Crystal; Case; Method; Remark; Highest-frequency Γ mode without LO–TO splitting [cm^-1]
MgBr2; sheet; PET-OMat-S+D3(BJ) (machine-learned potential); without LO-TO splitting; 332